First-principles data

We ran r²SCAN+rVV10 on the perovskite Ti$_3$AlC(100)/antiperovskite Ti$_3$InN(100) interface and found that its work of separation is 5.01 J/m2, its smallest cross-interface atomic separation is 2.10 angstrom and its ΔΦ (Ti$_3$AlC relative to Ti$_3$InN) is 0.699 eV.

When Cmcm InVO4(011) on I4mm BaSrTi2O6(110) [perovskite (100)] is calculated with r²SCAN+rVV10, the work of separation is 1.28 J/m2, the smallest cross-interface atomic separation is 1.95 angstrom and the dipole potential step across the interface is 0.616 eV.

We ran r²SCAN+rVV10 on the 1T-PdTe$_2$(0001)/bcc tungsten(110) interface and found that its work of separation is 2.44 J/m2, its smallest cross-interface atomic separation is 2.67 angstrom and its ΔΦ (PdTe$_2$ relative to W) is -0.100 eV.

We ran r²SCAN+rVV10 on the hexagonal tungsten diselenide (0001)/cubic gallium antimonide (111)A interface and found that its work of separation is 0.332 J/m2, its smallest cross-interface atomic separation is 3.42 angstrom and its dipole potential step across the interface is -0.114 eV.

We ran r²SCAN+rVV10 on the tetragonal tungsten monoboride (001)/tetragonal yttrium disilicide (001) interface and found that its work of separation is 2.95 J/m2, its smallest cross-interface atomic separation is 2.02 angstrom and its ΔΦ (WB relative to YSi$_2$) is 0.137 eV.

When I41/amd ThCl4(101) on Fd-3m Ge(111) is calculated with r²SCAN+rVV10, the work of separation is 0.410 J/m2, the smallest cross-interface atomic separation is 2.47 angstrom and the dipole potential step across the interface is 0.0877 eV.

We ran r²SCAN+rVV10 on Pnma Ca2Ge(001) on R-3c Al2O3(01-12) and found that its work of separation is 1.13 J/m2, its smallest cross-interface atomic separation is 2.33 angstrom and its dipole potential step across the interface is -0.332 eV.

When P4/mbm Mo3B2(100) on Pnma ThS2(100) is calculated with r²SCAN+rVV10 (remark: this method failed a lab check: work of separation), the work of separation is 2.18 J/m2.

We ran r²SCAN+rVV10 on the C15 ZrW$_2$(100)/cubic erbium antimonide (100) interface and found that its work of separation is 2.36 J/m2, its smallest cross-interface atomic separation is 2.68 angstrom and its ΔΦ (ZrW$_2$ relative to ErSb) is 0.0302 eV.

When the fcc aluminum(111)/orthorhombic LiC(101) interface is calculated with r²SCAN+rVV10 (remark: this method failed a lab check: work of separation), the work of separation is 0.341 J/m2.

When Pm-3m NbIr3(100) on Pa-3 MgSe2(100) is calculated with r²SCAN+rVV10 (remark: this method failed a lab check: work of separation), the work of separation is 2.84 J/m2.

When F-43m InP(110) on F-43m BAs(110) is calculated with r²SCAN+rVV10, the work of separation is 1.43 J/m2, the smallest cross-interface atomic separation is 1.95 angstrom and the dipole potential step across the interface is -0.739 eV.